{"formula": "cubic strontium iron rhodium oxide (Sr2FeRhO6)", "sg": "#225", "xc": "r2SCAN+U", "reflectance dip wavelength [nm]": 490, "reflectivity at the bottom of the spectral dip [%]": 15}
{"formula": "Ni2GaAl4", "sg": "R-3m", "xc": "DFT-r2SCAN", "reflectance dip wavelength [nm]": 460, "reflectivity at the bottom of the spectral dip [%]": 43}
{"formula": "cubic intermetallic YAgZn2", "sg": "#225", "xc": "DFT-r2SCAN", "reflectance dip wavelength [nm]": 400, "reflectivity at the bottom of the spectral dip [%]": 37}
{"formula": "Sc2Pt4InAl", "sg": "P-3m1", "xc": "DFT-r2SCAN", "reflectance dip wavelength [nm]": 530, "reflectivity at the bottom of the spectral dip [%]": 41}
{"formula": "cubic intermetallic Fe5Al3", "sg": "#229", "xc": "DFT-r2SCAN", "reflectance dip wavelength [nm]": 440, "reflectivity at the bottom of the spectral dip [%]": 43}
{"formula": "Ni3CuC", "sg": "Pm-3m", "xc": "DFT-r2SCAN", "reflectance dip wavelength [nm]": 410, "reflectivity at the bottom of the spectral dip [%]": 29}
{"formula": "tetragonal intermetallic Ru2RhGa3", "sg": "#123", "xc": "DFT-r2SCAN", "reflectance dip wavelength [nm]": 620, "reflectivity at the bottom of the spectral dip [%]": 37}
{"formula": "Sr2Sn2Bi", "sg": "P4/mbm", "xc": "r2SCAN+rVV10", "reflectance dip wavelength [nm]": 410, "reflectivity at the bottom of the spectral dip [%]": 45}